First-principles data

Cu2WSe4 (I-42m)
functional: r²SCAN+rVV10
constant-volume specific heat (Cv, 298 K): 0.262 J/(g K)

AgAuAl2O4 (P-6m2)
functional: DFT-r2SCAN
dω/dP of the highest-frequency phonon: 4.6 cm-1/GPa
Gruneisen parameter of the highest phonon mode: 1.04
minimum Grüneisen coefficient of vibrational modes with wavenumbers of at least 50 cm-1: -2.9
K: 181 GPa

Sr3AlSb3 (Cmce), electron carriers
functional: r²SCAN with spin–orbit coupling
remark: The undoped crystal's own electrons and holes change the coefficient by 10 μV/K or more up to 10¹⁹ per cm³ at 900 K, and the second set's often at heavier doping and lower temperature too. Those values hang on the gap, and on giving electrons and holes the same relaxation time. r2SCAN usually makes a gap too narrow. HSE06 gives these bands a gap of 0.83 eV
(PF/τ)_max (300 K, abs(S) ≥ 100 μV/K): 2.7 ×10¹⁰ W/(m K² s)
(PF/τ)_max (600 K, abs(S) ≥ 100 μV/K): 14 ×10¹⁰ W/(m K² s)

silver bismuth ditelluride (R-3m)
functional: r²SCAN with spin–orbit coupling
remark: The undoped crystal's own electrons and holes change the coefficient by 10 μV/K or more up to 10²⁰ per cm³ at 300 K, up to 10²⁰ at 600 K and up to 10²¹ at 900 K, and the second set's often at heavier doping and lower temperature too. Those values hang on the overlap, and on giving electrons and holes the same relaxation time. r2SCAN can close a real gap. HSE06 gives these bands a gap of 0.15 eV
σ_aa/τ at zero doping and T = 300 K: 7.8 ×10¹⁸ per Ω m s
σ_aa/τ at zero doping and T = 600 K: 21 ×10¹⁸ per Ω m s
σ_aa/τ at zero doping and T = 900 K: 39 ×10¹⁸ per Ω m s
ratio of c-axis electrical conductivity to relaxation time at 300 K without doping: 8.7 ×10¹⁸ per Ω m s
ratio of c-axis electrical conductivity to relaxation time at 600 K without doping: 23 ×10¹⁸ per Ω m s
ratio of c-axis electrical conductivity to relaxation time at 900 K without doping: 42 ×10¹⁸ per Ω m s